Compound	Space group	System	experiment	Functional	Result
B2 AuMg	-	-	-	PBE	D(E) averaged from about 0.4 eV below to about 0.4 eV above EF 0.289 states/eV per atom
strontium niobium titanium oxide (Sr2NbTiO6)	P4/mmm	neutral O vacancy defect (next to 1 Nb and 1 Ti), 30-atom cell	-	PBE	D(E) averaged from about 0.4 eV below to about 0.4 eV above EF 0.304 states/eV per atom
SrRuO3	I4/mcm	-	SrRuO3 (perovskite, Pnma): ordered moment = 1.4 μB (for Ru, neutron diffraction)	PBEsol	D(E) averaged from about 0.4 eV below to about 0.4 eV above EF 0.561 states/eV per atom; spin polarization near the Fermi level -20.44 %; max. atomic spin moment ms 1.196 μB
hcp Al	P63/mmc	(10-10) surface, 9.8 Å film	-	WC	D(E) averaged from about 0.4 eV below to about 0.4 eV above EF 0.460 states/eV per atom